Computed values

DFT (PBEsol) predicts that Ga2AlAs3 (space group P3m1, #156) (under biaxial strain of +1.6% in the (0001) plane) has an average volume per atom of 23.6 Å³ per atom.